crystal & system & theory & remark & result \\
\hline
amorphous HfO2 with 6.7 OH per nm² & reaction O-[C5H13O2Si]* + HfCp(NMe2)3 → O-Hf(C5H5)(NMe2)2* + [C5H13O2Si]NMe2* (HfCp(NMe2)3 = (cyclopentadienyl)tris(dimethylamido)hafnium) at a full inhibitor layer of trimethoxy(propyl)silane (bound by Si(nPr)(OMe)3 + H* → SiC5H13O2* + CH4O; 2.5 per nm²), less one molecule per cell,, 1.19 nm² cell & r²SCAN+rVV10 & not checked against measurements; one patch of a glass that a learned potential made; other bonds change too & reaction energy to the adsorbed products, relative to the separated reactants -0.05 eV \\
gas-phase electron-impact dissociative ionization XeF4 + e⁻ → F⁺ + XeF3 + 2e⁻ & - & PBE0-D3(BJ)//ωB97X-D3(BJ) & not checked against measurements & Eth (thermochemical, 0 K) 19.59 eV \\